Computed values

crystal & space group & system & theory & remark & isotropic hyperfine coupling constant of ¹⁷⁷Hf [MHz] & ¹⁷⁷Hf dipolar HFC A$_{dip}$ (A∥ = A$_{iso}$ + 2A_dip) [MHz] \\
\hline
HfO2 & Pca21 & F on O's site next to Sr on Hf's site, charge 0, spin 1/2, on the O site with 3 Hf at a mean 2.10 Å, about C1 symmetry, nucleus: Hf with 7 O at 2.02 to 2.27 Å, 2.08 Å from the atom with the most spin & PBEsol on HSE06 geometries & this charge is never the stable one; the electron may be partly the host's own; the isotropic part lacks core polarization & -18.5 & -0.71 \\